Task: estimate the rev-vdW-DF2 result for Ru–ring bond cleavage in Ru(cyclo[CH2CHCHCHCHCH])(C6H6)* on Ru(0001) to give adsorbed Ru(C6H6) and adsorbed cyclo[CH2CHCHCHCHCH] (remark: the barrier may be far too high, as the path may not begin at the reactant's lowest pose).
Answer: stretched Ru-C bond length in the TS geometry (bond breaking) 2.60 angstrom, absolute value of the transition-state imaginary frequency, frozen slab 63 cm⁻¹, net Bader charge of the adsorbate at the transition state -0.28 e and zero-point energy correction to the forward activation energy 0.08 eV